At the PBEsol level, tetragonal P42/nmc ZrO2 with Y substituting 12.5% of the cation sites and charge-compensating vacancies on 3.12% of the O sites (in-plane lattice fixed to the polar phase's (111) plane at -2% biaxial strain, most stable orientation of this phase, one Zr28Y4O62 special quasirandom structure) (remark: the same calculation in r2SCAN+rVV10 missed its lab check) shows an energy relative to the antipolar Pbca film of -46.2 meV per formula unit.

At the LDA level, tetragonal (P42/nmc) ZrO2 with Al on 12.5% of the cation sites and compensating vacancies on 3.12% of the O sites (clamped to the polar phase's (111) plane at -2% biaxial strain, in its own lowest orientation, one quasi-random Zr28Al4O62 cell) (remark: the same calculation in r2SCAN+rVV10 missed its lab check; the tetragonal cell is distorted, and is tetragonal only on average) shows an energy relative to the antipolar Pbca film of -79.6 meV per formula unit.